{"compound": "ordered Zr0.5Ti0.5Si2", "space_group": "#22", "system": "(110)-oriented surface, film 6.4 angstroms in thickness", "method": "PBEsol", "work function [eV]": 4.04}
{"compound": "SiGe", "space_group": "R3m", "system": "As substituting for Ge (site 3 of 5), 1 in 20", "method": "r2SCAN", "remark": "doubtful: it includes the strain energy of another functional's geometry", "substitution energy [eV]": 0.53}